Calculated properties

ScTiPt6 [P4/mmm]
functional: r²SCAN
mean imaginary part of the interband dielectric function from 800 to 2500 nm: 28

NiFeSnO4 [Imma]
functional: HSE06
maximum absolute site-projected moment within Fe spheres: 3.33 Bohr magnetons
maximum absolute site-projected moment within Ni spheres: 1.70 Bohr magnetons

Nb4Ir5In [P4/mmm]
functional: r²SCAN
ε′(633 nm): 13
imaginary part of the dielectric function at 633 nm: 24

Sr5Si3 [I4/mcm]
functional: r²SCAN
saturation magnetization: 0.009 T
spin polarisation P(E_F): 29 %

Nd2MgCu2 [P4/mbm]
functional: r²SCAN
elastic shear modulus: 17.2 GPa
E: 47.0 GPa
Poisson's ratio: 0.37
density ρ: 6.28 g/cm³
bulk modulus: 58.7 GPa
universal elastic anisotropy index: 0.63

Li3TiV2O6 [P-1]
functional: r²SCAN+U
principal component of the electric field gradient at the titanium site: -3.60 ×10²¹ V/m²
asymmetry parameter of the electric field gradient at Ti: 0.53
Ti quadrupolar coupling magnitude: 21.5 MHz
frequency of the uppermost Ti NQR line: 4.47 MHz
principal component of the electric field gradient at the vanadium site: -4.04 ×10²¹ V/m²
asymmetry parameter of the electric field gradient at V: 0.32

MnCr2RuO8 [Cmmm]
functional: r²SCAN+U
Cr quadrupolar coupling magnitude: 15.5 MHz
frequency of the uppermost Cr NQR line: 8.85 MHz
principal component of the electric field gradient at the ruthenium site: -11.9 ×10²¹ V/m²
asymmetry parameter of the electric field gradient at Ru: 0.27
Ru quadrupolar coupling magnitude: 132 MHz
frequency of the uppermost Ru NQR line: 39.2 MHz

MnSi3P3 [P21]
functional: r²SCAN
V/N: 16.4 Å^3/atom

Li2Mn3CrO8 [C2/m]
functional: r²SCAN+U
Curie temperature: 58 K
mean-field ordering temperature: 140 K
Curie-Weiss temperature θ_CW: 36 K
spin-wave bandwidth: 39 meV
spin-wave exchange stiffness D: 20 meV Å²
micromagnetic exchange stiffness: 0.39 pJ/m

AcTeCl [P4/nmm]
functional: r²SCAN+rVV10
average electron effective mass: 0.38 m_0

Sr3Zn2Al4 [C2/m]
functional: r²SCAN
number of electrons in occupied 3d states per Zn atom: 10
centre of gravity of the occupied Zn 3d states with respect to the Fermi energy: -7.16 eV
number of electrons in occupied 3p states per Al atom: 2.9
centre of gravity of the occupied Al 3p states with respect to the Fermi energy: -1.70 eV

Na5PS4Cl2 [Amm2]
functional: r²SCAN shifted to the HSE06 gap
n (E ∥ a, λ = 589 nm): 1.82
refractive index at 589 nm for light polarized along b: 1.84
index of refraction for c-polarized light (589 nm): 1.85

La3RuC3 [Cmcm]
functional: r²SCAN
ε′(633 nm): 8.5
imaginary part of the dielectric function at 633 nm: 11

CoCrO4H2 [P-3m1]
functional: r²SCAN+U
magnetic moment: 0.00 μ_B/atom

ScTiNiIr [F-43m]
functional: r²SCAN
density of states at the Fermi level with spin-orbit coupling: 0.60 per eV per atom
cohesive energy with SOC: 5.62 eV atom⁻¹

Nb2Mn3Ni [R-3m]
functional: r²SCAN
number of electrons in occupied 4d states per Nb atom: 4.4
centre of gravity of the occupied Nb 4d states with respect to the Fermi energy: -2.02 eV
number of electrons in occupied 3d states per Mn atom: 5.7
centre of gravity of the occupied Mn 3d states with respect to the Fermi energy: -2.84 eV
number of electrons in occupied 3d states per Ni atom: 8.8
centre of gravity of the occupied Ni 3d states with respect to the Fermi energy: -2.41 eV